Computed values

[DFT (LDA)] alpha-gallium(II) telluride, 2D sheet, 2-layer: ionization energy = 4.94 eV; vs experiment: GaTe (C2/m): ionisation energy 4.95 eV
[DFT (PBEsol)] Cs₂MgMnF₆ (cesium magnesium manganese fluoride) (#123): volume = 15.2 Å³/atom
[hybrid DFT (HSE06)] (1 1 0) GaGe₂Sb surface (#122), thickness t = 8.4 Å: work function = 4.40 eV
[DFT (PBEsol)] Mg₂FeRh₄Ge (magnesium iron rhodium germanide) (#123), neutral iron vacancy defect (Vac(Fe)), supercell size: 32 atoms, reference: pure elements: defect formation energy = 2.25 eV
[hybrid DFT (HSE06)] LaTlSSe (R3m), (11-20) surface, 10.7 Å film: calculated band gap = 2.18 eV
[DFT (PBEsol)] BaTaRhO₆ (barium tantalum rhodium oxide) (#149): elastic constant C13 = 61.93 GPa, elastic constant C33 = 103.7 GPa, elastic constant C44 = 31.62 GPa, largest spin moment on one atom = 0.937 μB, Poisson's ratio (Hill average) = 0.339
[hybrid DFT (HSE06)] intermetallic ScCoCuSn (#216), gold at the copper position (Au(Cu)), substituted fraction x = 1/8: substitution energy = -0.04 eV
[WC] (1 0 0) intermetallic Sr₂Pd₂Ag surface (#127), thickness t = 11.1 Å: density of states within about 0.2 eV of the Fermi level = 0.357 states/eV per atom